| crystal | space group | functional | remark | enthalpy of mixing ΔH_mix from the R-3m end members GaAl and TlAl [meV atom⁻¹] |
|---|---|---|---|---|
| Al2 Ga1 Tl1 | P2/m | DFT (PBE) | doubtful: it includes the strain energy of another functional's geometry | 56.82 |